Computed values

an isolated Na⁰–Ta⁰ atom pair (lowest potential curve found, separated-atom asymptote set to zero) was studied in scalar-relativistic PBE0 (remark: not checked against measurements), where its interaction energy (0.25 Å apart) equals 7659.9 eV, its interaction energy (0.3 Å apart) equals 4895.0 eV, its interaction energy (0.35 Å apart) equals 3245.4 eV, its interaction energy (0.4 Å apart) equals 2243.2 eV, its interaction energy (0.45 Å apart) equals 1600.6 eV and its interaction energy (0.5 Å apart) equals 1163.9 eV.